DFT results

## Bi4S3Se3 (space group Pm), sheet, 1 layer
DFT-LDA results
remark: doubtful: it includes the strain energy of another functional's geometry
formation energy: -0.35 eV atom⁻¹

## ordered AlP0.75As0.25 (space group Amm2, orthorhombic)
GGA-PBE results
a-axis length: 3.936 angstrom
b: 7.873 angstrom
unit-cell edge length c: 11.13 angstrom
mass density: 2.655 g/cm³
average nearest-neighbor distance: 2.398 angstrom
average distance between P and its 4 nearest neighbours: 2.398 angstrom

## ordered Hf0.5Zr0.5N (space group P-6m2, hexagonal), neutral missing zirconium atom (v_Zr), calculated in a cell of 36 atoms
GGA-PBEsol results
average displacement of first-nearest-neighbor atoms away from the defect site: 0.092 angstrom
maximum host-atom displacement: 0.094 angstrom

## Bi4Sb2Se6Te3, sheet
HSE results
electron affinity (EA): 4.75 eV